Calculated properties

With DFT-HSE06, we obtain for Zn3Al in I4/mmm (remark: without LO-TO splitting) a highest zone-center phonon of 224 cm⁻¹.